{"compound": "chalcopyrite GaAs0.5Sb0.5", "system": "substitutional germanium on the arsenic site (GeAs), 1 of 8 replaced", "method": "DFT (r2SCAN)", "a-axis length [angstrom]": 5.893, "unit-cell edge length c [angstrom]": 11.83, "average distance from the dopant site to its 4 nearest neighbors [angstrom]": 2.444, "relative change in volume per atom [%]": 0.019}